Computed values

As4BrI3Se4 in Cm; DFT-LDA; hole effective mass (harmonic mean over directions): 1.008 m_0
AlAsB2P2 in I-4m2; GGA-PBEsol; hole effective mass (harmonic mean over directions): 0.279 m_0; arithmetic mean of the Voigt and Reuss shear moduli: 88.40 GPa; Hill-averaged Young's modulus: 214.2 GPa; elastic constant C11: 254.2 GPa; elastic constant C12: 31.65 GPa